Within DFT-HSE06, substitutional Sb on the Si site near the Si3N4 surface covered with SiO2 (1.3 Å deep in the a-SiO2 layer measured from interface 2, bonded to 1 N and 3 O) (remark: one site in one model; this method missed its lab check) is found to have a vertical level above valence band of amorphous Si3N4 (charge 0 to -1) of 2.39 eV, a relaxation energy after the vertical transition (charge 0 to -1) of 1.33 eV, a vertical level above valence band of amorphous Si3N4 (charge -1 to 0) of 0.06 eV, a relaxation energy after the vertical transition (charge -1 to 0) of 0.99 eV and a mass-weighted displacement ΔQ between the charge states (0/-1) of 3.3 amu^½ Å.